DFT results

[r2SCAN+U] K2Ni(CO3)(PO4) [#11]: EFG tensor eigenvalue Vzz for K = -1.55 ×10²¹ V/m², EFG asymmetry (K) = 0.79, magnitude of CQ(K) = 2.25 MHz, highest nuclear quadrupole resonance frequency of potassium = 1.24 MHz, EFG tensor eigenvalue Vzz for Ni = -1.32 ×10²¹ V/m², EFG asymmetry (Ni) = 0.62
[r2SCAN+U] cadmium gallium chromium oxide (Cd2Ga3CrO8) [#166]: EFG tensor eigenvalue Vzz for Cr = -2.19 ×10²¹ V/m², EFG asymmetry (Cr) = 0.00, magnitude of CQ(Cr) = 7.95 MHz, highest nuclear quadrupole resonance frequency of chromium = 3.97 MHz
[r²SCAN] yttrium copper germanide (YCu2Ge) [#63]: EFG tensor eigenvalue Vzz for Ge = 7.34 ×10²¹ V/m², EFG asymmetry (Ge) = 0.43, magnitude of CQ(Ge) = 34.8 MHz, highest nuclear quadrupole resonance frequency of germanium = 5.71 MHz
[r2SCAN+U] calcium manganese oxide (Ca3Mn2O7) [#63]: EFG tensor eigenvalue Vzz for Mn = -2.22 ×10²¹ V/m², EFG asymmetry (Mn) = 0.19, magnitude of CQ(Mn) = 17.7 MHz, highest nuclear quadrupole resonance frequency of manganese = 5.27 MHz
[r²SCAN] TlCrGeS3 [#11]: EFG tensor eigenvalue Vzz for Ge = -9.80 ×10²¹ V/m², EFG asymmetry (Ge) = 0.09, magnitude of CQ(Ge) = 46.5 MHz, highest nuclear quadrupole resonance frequency of germanium = 7.74 MHz
[r²SCAN] Ba2MgO2Cl2 [#139]: EFG tensor eigenvalue Vzz for Cl = 1.94 ×10²¹ V/m², EFG asymmetry (Cl) = 0.00, magnitude of CQ(Cl) = 3.83 MHz, highest nuclear quadrupole resonance frequency of chlorine = 1.91 MHz
[r²SCAN] V-Pd-Pt compound V3Pd2Pt3 [#71]: EFG tensor eigenvalue Vzz for Pd = -2.88 ×10²¹ V/m², EFG asymmetry (Pd) = 0.71, magnitude of CQ(Pd) = 46.0 MHz, highest nuclear quadrupole resonance frequency of palladium = 12.8 MHz
[r²SCAN] potassium strontium zinc fluoride (KSrZnF6) [#74]: EFG tensor eigenvalue Vzz for K = -2.15 ×10²¹ V/m², EFG asymmetry (K) = 0.60, magnitude of CQ(K) = 3.13 MHz, highest nuclear quadrupole resonance frequency of potassium = 1.66 MHz, EFG tensor eigenvalue Vzz for Sr = -7.33 ×10²¹ V/m², EFG asymmetry (Sr) = 0.03